[DFT-r2SCAN] GeCr2VSeS5 in P1 (remark: doubtful: it includes the strain energy of another functional's geometry): energy of formation = -0.79 eV per atom
[r2SCAN+SOC] V3W in Fm-3m: density of states within about 0.4 eV of the Fermi level = 1.327 states/eV per atom
[r2SCAN+D3(BJ)-ATM] Cu6ZnGa in P-6m2, neutral H at an interstitial site, relative to the pure elements, supercell of 24 atoms: defect formation energy = 0.89 eV
[DFT-r2SCAN] BaSn4Sb2 in R-3m, neutral Sn vacancy (10-fold site), relative to the pure elements, supercell of 28 atoms (remark: doubtful): defect formation energy = -0.44 eV
[optB88-vdW] Nb2MoGa2 in P4/mbm, (100)-oriented surface, 13.5 Å thick layer: density of states within about 0.2 eV of the Fermi level = 0.669 states/eV per atom
[DFT-PBEsol] 2H-ScCuO2, substitutional Ir impurity at the Cu site, substitution level 1/8: net spin moment of the cell = 2 μB
[DFT-PBEsol] Fr2AgBiI6 in Fm-3m, substitutional Pb impurity at the Bi site, substitution level 1/4 (remark: doubtful): substitution energy = -0.06 eV
[DFT (LDA)] Ag2PO4 in Fddd, (001)-oriented surface, 11.8 Å thick layer: work function = 7.45 eV
[DD-RSH-CAM] Na3GaF6 in R-3, substitutional Zn impurity at the Ga site, substitution level 1/4 (remark: doubtful: the run may have ended in a false, metastable or unconverged electronic or spin state): computed widest gap near the Fermi level = 9.214 eV, computed gap between filled and empty levels = 0.000 eV, largest spin moment on one atom = 0.173 μB
[BLYP] Sc3Te4 in Pbam, I substituting for Te (4-fold site), 1 in 16: density of states within about 0.4 eV of the Fermi level = 0.530 states/eV per atom
[DFT-PBEsol] ScIn3Cr2O12 in Amm2: computed band gap = 1.88 eV
[SOGGA11] Zr5Pb3Te in P63/mcm, Hf substituting for Zr (8-fold site), 1 in 20 (remark: doubtful: it includes the strain energy of another functional's geometry): substitution energy = 0.43 eV
[DFT-HSE06] Al2B4PAs5 in Cm, substitutional Si impurity at the As site (site 3 of 5), substitution level 1/15: computed widest gap near the Fermi level = 0.897 eV, computed gap between filled and empty levels = 0.000 eV
[DFT-r2SCAN] In3Ga3P2As4 in Pm: longitudinal speed of sound in a polycrystal = 4.817 km/s, transverse speed of sound in a polycrystal = 2.735 km/s, elastic Debye temperature = 311.2 K
[MACE-MPA-0 (machine-learned potential)] Pd6SiSb2 in P-62m: volume = 16.6 Å³ per atom
[DD-r2SCANH] Ba2LaTaO6 in R-3, neutral La-on-Ba antisite defect, 30 atoms per supercell: computed widest gap near the Fermi level = 5.163 eV, largest spin moment on one atom = 0.191 μB
[PET-OMat-S (machine-learned potential)] Ag3Cu in P4/nmm, Au substituting for Ag (site 3 of 3), 1 in 24: substitution energy = -0.32 eV
[PET-OMat-S (machine-learned potential)] CoNiRu2Cu3 in Imm2: volume = 12.2 Å³ per atom
[DFT-r2SCAN] Fe3NiN in Pm-3m, Pd substituting for Ni, 1 in 8: density of states within about 0.4 eV of the Fermi level = 0.729 states/eV per atom, spin polarisation near the Fermi level = -76.56 %, net spin moment of the cell = 70.68 μB, largest spin moment on one atom = 2.714 μB
[MACE-MPA-0 (machine-learned potential)] Zr2V2CuAg3Ga8 in Fmm2: energy of formation = -0.16 eV per atom
[PET-OMat-S (machine-learned potential)] LaAu2GaSi in P4/nmm, neutral Si vacancy, relative to the pure elements, supercell of 40 atoms: defect formation energy = 1.49 eV
[DFT-PBEsol] CaAg2Ga2 in P4/nmm, (100) surface, 8.6 Å film (remark: doubtful): density of states within about 0.2 eV of the Fermi level = 0.531 states/eV per atom
[vdW-DF-C09] HfPdCu in P4/mmm, (110)-oriented surface, 7.1 Å thick layer: density of states within about 0.2 eV of the Fermi level = 0.644 states/eV per atom
[SevenNet-0+D3(BJ) (machine-learned potential)] HAlTeO5 in C2/c: volume = 11.7 Å³ per atom
[DFT-r2SCAN] MgCu2I4 in I-42m: computed band gap = 2.43 eV
[DFT-r2SCAN] Cd2Zn2STe3 in Pm: lattice constant a = 7.142 Å, lattice constant b = 4.351 Å, lattice constant c = 7.536 Å
[DFT-r2SCAN] CaLaPt4In2 in P-6m2: density of states within about 0.2 eV of the Fermi level = 0.401 states/eV per atom
[DFT-r2SCAN] Sc2Ti2N3 in P-1, O substituting for N (next to 4 Sc and 2 Ti), 1 in 15: density of states within about 0.4 eV of the Fermi level = 0.395 states/eV per atom
[HSE12s] Sc2CuSe4 in I41/amd: density of states within about 0.4 eV of the Fermi level = 0.358 states/eV per atom
[DFT (LDA)] Ta6CoSn2 in P31m, neutral H interstitial, 27-atom cell: density of states within about 0.4 eV of the Fermi level = 0.645 states/eV per atom
[DFT-HSE06] RbAgInCl6 in C2, (100)-oriented surface, 13.8 Å thick layer (remark: doubtful: the gap is so narrow that the bands may be crossed or inverted): computed band gap = 0.09 eV
[DFT-PBEsol] CoNi4Cu5 in C2/m, (110)-oriented surface, 10.1 Å thick layer: mean distance to the nearest neighbour = 2.401 Å, distance between the film's outermost nuclei = 9.286 Å, shortest distance between two atoms = 2.292 Å